Nb2CoIrCu8 (P-4m2), on the lattice of Nb2CoIrNi8 | PBEsol (remark: doubtful) | near-Fermi-level density of states (DOS, window half-width ≈ 0.4 eV): 0.423 states/eV per atom
Sc₅GeSeS₄ (C2/m), +2.4% (010) biaxial strain | PBEsol | near-Fermi-level density of states (DOS, window half-width ≈ 0.4 eV): 0.228 states/eV per atom | strain energy per atom: 12.84 meV atom⁻¹ | mean in-plane normal stress in the tension-positive convention: 4.125 GPa
WTi2IrO8 (Cmm2) | MGGAC | near-Fermi-level density of states (DOS, window half-width ≈ 0.4 eV): 0.218 states/eV per atom
Zr4Ti4CuAg3 (Cm), +3% biaxial strain in the (010) plane | LDA | near-Fermi-level density of states (DOS, window half-width ≈ 0.4 eV): 0.949 states/eV per atom
HfGa2-type TiAl₂, pressurized to 5 GPa | vdW-DF-cx | near-Fermi-level density of states (DOS, window half-width ≈ 0.4 eV): 0.440 states/eV per atom
Cu₈GaGe₂ (copper gallium germanide) (Immm) | PBEsol | near-Fermi-level density of states (DOS, window half-width ≈ 0.4 eV): 0.273 states/eV per atom | GH: 40.44 GPa | E_VRH: 110.3 GPa | Poisson's ratio νH in the Hill approximation: 0.364 | isotropic aggregate VP: 4.685 km/s | polycrystalline shear wave velocity: 2.167 km/s
GaYB6N8 (Pmm2), at 1 GPa | r2SCAN | near-Fermi-level density of states (DOS, window half-width ≈ 0.4 eV): 0.102 states/eV per atom
Hf₃PtTe₈ (hafnium platinum telluride) (P3̄m1) | r2SCAN | near-Fermi-level density of states (DOS, window half-width ≈ 0.4 eV): 0.230 states/eV per atom